Calculated properties

## YSbBr6 [R3]
HSE06+D3 results
formation energy per atom: -1.35 eV atom⁻¹

## Ag2Tl2SiS4 [Ibam]
DD-r²SCANH with spin-orbit coupling results
DD-r²SCANH Eg(min. direct) − Eg(fundamental): 0.14 eV